| Compound | Symmetry | Method | Line resistivity at 8 nm linewidth and 300 K (square cross-section) [μΩ cm] |
|---|---|---|---|
| CeMg2Si2-type BaPd2As2 | - | PBEsol | 47.8 |
| Mo1 V6 | R-3 | PBEsol | 32.4 |